Simulation summary

formula	symmetry	functional	vib. free energy (50 K) [meV per atom]	vib. free energy (100 K) [meV per atom]	vib. free energy (200 K) [meV per atom]	vib. free energy (298 K) [meV per atom]	vib. free energy (600 K) [meV per atom]	vib. free energy (1000 K) [meV per atom]
Eu$_3$GaO$_6$	Cmc2$_1$	r2SCAN meta-GGA	56	54	43	23	-75	-261
HgCd$_3$S$_4$	P$\bar{4}$3m	r2SCAN+rVV10	30	23	-1	-36	-185	-442